Calculated properties

* chalcopyrite MgGeAs$_2$ (101) deposited on tetragonal AgGaSe$_2$ (101), fit 2: r²SCAN+rVV10 work of separation 0.88 J/m², shortest distance across 2.41 Å, interface dipole -0.79 eV
* GdSi deposited on β-Ga$_2$O$_3$ (001): r2SCAN interface energy -2.84 J/m²
* CuZn (110)–ThO$_2$ (111) interface: r²SCAN+rVV10 with HSE06 band edges electron barrier 2.75 eV
* AuSb$_2$ deposited on InAlAs$_2$ (001): r2SCAN interface energy 0.57 J/m²
* largely disordered Cd$_3$Pb–a-ZrO$_2$ interface: r2SCAN (remark: a learned potential made the glass; this method failed its lab check) effective work function 3.793 eV
* WSSe monolayer (Se side down) on a HfTe$_2$ electrode: r²SCAN+rVV10 unrelaxed work of separation 0.265 J/m², spacing 3.623 Å, work function of the contact 4.883 eV, change of vacuum level on adding the sheet 0.650 eV
* X$_1$-La$_2$SiO$_5$ (100) deposited on cubic Fe (110): r²SCAN+rVV10 (remark: an idealized interface; this method failed its lab check) inverse interface capacitance with frozen ions -1.0 m²/F, added equivalent oxide thickness with frozen ions -0.3 Å
* Ta$_3$B$_4$ deposited on ZnO (10$\bar{1}$0): r²SCAN with HSE06 band edges (remark: this method failed its lab check) electron barrier 0.09 eV, hole barrier 2.41 eV
* InGaAs (In fraction 0.4375)/GaAsSb (Sb fraction 0.625) heterojunction on InP(001): HSE06 + SOC electron barrier from the first layer into the second 0.509 eV, hole barrier from the first layer into the second -0.488 eV, calculated first layer's gap 0.627 eV, calculated second layer's gap 0.648 eV
* Ti$_5$Si$_3$ deposited on O-terminated diamond (001): r²SCAN with HSE06 band edges (remark: this method failed its lab check) electron barrier 3.22 eV, hole barrier 2.07 eV
* I4/mcm Ba3SiO5(110) on P-4m2 InGaSb2(100) [zincblende (110)]: r²SCAN+rVV10 work of separation 0.78 J/m², shortest distance across 1.99 Å, interface dipole -2.48 eV
* orthorhombic GeSe (001)/tetragonal Ba$_4$As$_2$O (001) interface: r²SCAN+rVV10 with HSE06 band edges valence offset (film less substrate) -1.21 eV, conduction offset (film less substrate) -1.02 eV
* tetragonal SnO$_2$ (101) deposited on hexagonal WSe$_2$ (0001): r²SCAN+rVV10 work of separation 0.48 J/m², shortest distance across 2.88 Å, interface dipole 0.82 eV
* C15 MgCu$_2$ (111) deposited on hexagonal perovskite Ba$_5$Ta$_4$O$_{15}$ (0001): r²SCAN+rVV10 shortest distance across 2.01 Å, interface dipole 1.77 eV
* GaTe monolayer on a NiTe$_2$ electrode: r²SCAN+rVV10 unrelaxed work of separation 0.248 J/m², spacing 3.664 Å, work function of the contact 4.657 eV, change of vacuum level on adding the sheet -0.249 eV
* Cu (001)–corundum-type Al$_2$O$_3$ (0001) interface: r²SCAN+rVV10 spacing 1.99 Å
* cubic Laves phase ScNi$_2$ (111) deposited on hexagonal C (0001): r²SCAN+rVV10 work of separation 1.24 J/m², shortest distance across 2.17 Å, contact potential -0.51 eV
* P63/mmc PtSb(10-10) on Pm-3m YPd3(100): r²SCAN+rVV10 work of separation 2.41 J/m², shortest distance across 2.47 Å, contact potential -0.22 eV
* cubic ZrN (100) deposited on cubic Ge (100): r²SCAN+rVV10 (remark: this method failed a lab check: work of separation) work of separation 1.77 J/m²
* RhO$_2$ deposited on diamond (110): r2SCAN interface energy 3.01 J/m²
* perovskite Ti$_3$AlN (111) deposited on cubic YB$_6$ (111): r²SCAN+rVV10 work of separation 4.44 J/m², shortest distance across 2.34 Å, contact potential 0.39 eV
* cubic YIr$_2$ (110) deposited on orthorhombic Rb$_2$ZnCl$_4$ (010): r²SCAN+rVV10 (remark: this method failed a lab check: work of separation) work of separation 0.92 J/m²
* cubic SiGe (110)/tetragonal CuInSe$_2$ (110) interface: r²SCAN+rVV10 with HSE06 band edges (remark: not checked against measurements) valence offset (film less substrate) 0.41 eV, conduction offset (film less substrate) 0.68 eV
* amorphous SiO$_2$/predominantly crystalline HfO$_2$ with an oxide layer of 50% indium and 50% niobium at 10.9×10¹⁴ cations/cm²: r²SCAN with HSE06's opening (remark: a learned potential made the glass; this method failed its lab check) calculated slab gap 4.000 eV
* TiCr$_2$ deposited on InAs (110): r2SCAN interface energy 0.46 J/m²
* Pd (111)–baddeleyite-type HfO$_2$ ($\bar{1}$11) interface: r²SCAN+rVV10 (remark: this method failed a lab check: a work of adhesion's change between two substrates) work of separation 1.30 J/m², work of adhesion (at most twice the metal's surface energy) 1.30 J/m², contact angle 108 degrees
* hexagonal Pt$_2$B (0001) on cubic MgAl$_2$O$_4$ (111): r²SCAN+rVV10 with HSE06 band edges (remark: this method failed a lab check: a barrier's change between two metals on one substrate) electron barrier 4.07 eV, hole barrier 3.20 eV
* Fm-3m ZrN(100) on Pmn21 Cu2HgSiSe4(010): r²SCAN+rVV10 (remark: this method failed a lab check: work of separation) work of separation 1.17 J/m²
* a-Zr$_{0.8}$La$_{0.2}$O$_{1.9}$/4H-SiC: r²SCAN with hybrid band edges (remark: a learned potential made the glass; this method failed a lab check: barrier for electrons) electron barrier 0.40 eV
* F interstitial at the C49-TiSi$_2$(021)/Si(110) interface, sheet concentration of 1.19×10¹⁴ atoms/cm²: r2SCAN (remark: another sort of site lies lower; an idealized interface; this method failed its lab check) electron barrier 0.29 eV, hole barrier 0.49 eV
* rhombohedral LaAlO$_3$ (10$\bar{1}$4) (distorted by relaxation) deposited on rutile IrO$_2$ (100): r²SCAN+rVV10 (remark: an idealized interface; this method failed its lab check) inverse interface capacitance with relaxed ions 1.6 m²/F, added equivalent oxide thickness with relaxed ions 0.6 Å
* fcc Pt (111) on InSe (0001) [P6$_3$/mmc]: r²SCAN+rVV10 with HSE06 band edges (remark: this method failed a lab check: a barrier's change between two metals on one substrate) electron barrier 0.14 eV, hole barrier 0.98 eV